Calculated properties

G₀W₀@r²SCAN (with r²SCAN's spin-orbit coupling added) predicts that tetragonal GaZn₂NaSe₄ in I4̄2m, no. 121 has a computed smallest direct gap from G0W0 with spin-orbit coupling of 2.71 eV and a computed difference between the direct and fundamental band gaps (G0W0+SOC) of 0.00 eV.